Calculated properties

## YZrBi (I4/mmm), (100) surface, 4.3 Å film
PBEsol results
work function Φ: 3.59 eV

## La₄Br₅Cl (C2/m), (010) surface, film thickness 8.0 Å
PBEsol results
work function Φ: 2.65 eV

## YScPd₂ (Fm3̄m), (110) surface, film thickness 4.8 Å
vdW-DF3-opt1 results
work function Φ: 3.29 eV

## chromium aluminum carbide (R3̄m), (112̄0) surface, film thickness 5.6 Å
LDA results
work function Φ: 4.03 eV

## NbSn₂ (I4/mmm), (001) surface, film thickness 13.9 Å
r2SCAN results
work function Φ: 4.01 eV

## WSnS₃Se (Imm2), (110) surface, film thickness 15.3 Å
HSE06 results
work function Φ: 5.69 eV

## titanium monofluoride (R3̄m), two-dimensional (2D) nanosheet, number of layers: 1
LDA results
work function Φ: 4.81 eV

## Ta₄RhCo (P4/mcc), (101) surface, film thickness 7.8 Å
HSE06 results
work function Φ: 4.29 eV

## NiAgSe3, (010) film, about 12 Å thick (on the ordered crystal's own axes), with Te for the outermost Se
PBEsol results
work function Φ: 4.85 eV

## Sr6Zn5Al (Cmmm), (010) surface, 16.2 Å film
r²SCAN+D3(BJ)-ATM results
work function Φ: 2.76 eV

## Zr3NbC2N2 (R-3m), (11-20) surface, 8.1 Å film
HSE06 results
work function Φ: 2.83 eV

## RhSn4 (P4/nbm), (101) surface, 8.5 Å film
MS0 results
work function Φ: 4.38 eV

## MnRh₅In₄ (P4/mmm), (110) surface, film thickness 8.9 Å
optB88-vdW results
work function Φ: 4.59 eV

## Zr₂AsN (P4/mmm), (110) surface, film thickness 5.0 Å
r2SCAN results
work function Φ: 3.76 eV

## Sc₄Rh₂Ga (R3̄m), (0001) surface, film thickness 14.5 Å
PBEsol results
work function Φ: 2.82 eV

## Ta₅Nb₂, (101) surface slab, film thickness ~10 Å, {710}-oriented with respect to the parent cubic axes, V in place of the outermost Ta
r2SCAN results
work function Φ: 3.64 eV

## Ta₂BP (P6₃/mmc), (112̄0) surface, film thickness 6.6 Å
vdW-DF2 results
work function Φ: 4.48 eV

## SrPdAuSn₂ (P4/nmm), (100) surface, film thickness 9.3 Å
HSEsol results
work function Φ: 4.08 eV

## Nb₂Co₂In (P4/mbm), (100) surface, film thickness 3.5 Å
r²SCAN+rVV10 results
work function Φ: 4.22 eV

## Y₂RhGa₃, (101̄0) surface slab, ca. 14 Å thick, in the ordered crystal's own setting
r2SCAN results
work function Φ: 3.05 eV

## ScGeO, (100) surface slab, ca. 7 Å thick, in the ordered crystal's own setting
PBEsol results
work function Φ: 3.98 eV

## RhPtGe₂ (Pmn2₁), (010) surface, film thickness 16.6 Å
r2SCAN results
work function Φ: 4.80 eV

## Rh₈Cu (I4/mmm), (110) surface, film thickness 11.3 Å
BLYP results
work function Φ: 4.59 eV

## Nb₃B₄ (Immm), (100) surface, film thickness 7.8 Å
r2SCAN results
work function Φ: 3.98 eV
experimental value: Nb3B4 (Immm): work function = 3.89 eV (298 K)

## Ni₃CuAl₂ (P4/mmm), (110) surface, film thickness 6.1 Å
HISS results
work function Φ: 5.00 eV

## Ni3Al (Pmmn), (001) surface, 4.3 Å film
HSEsol results
work function Φ: 4.88 eV

## LaPd₄Sn₂ (P4₂/mnm), (001) surface, film thickness 10.6 Å
HSE06 results
work function Φ: 4.06 eV

## Sc₃Pd₇ (C2/m), (100) surface, film thickness 21.1 Å
HSE06 results
work function Φ: 3.66 eV

## Ca₄PtAu, (101) surface slab, film thickness ~12 Å, {111}-oriented with respect to the parent cubic axes, Mg in place of the outermost Ca
HSE06 results
work function Φ: 3.72 eV

## Nb₅Pd₄Au (P4/mmm), (110) surface, film thickness 7.9 Å
r²SCAN+SOC results
work function Φ: 4.24 eV

## Mg₅Sn₂ (Ibam), (110) surface, film thickness 13.1 Å
OFR2 results
work function Φ: 3.55 eV

## SrPd₂Al (Pmmn), (010) surface, film thickness 13.7 Å
PBEsol results
work function Φ: 3.72 eV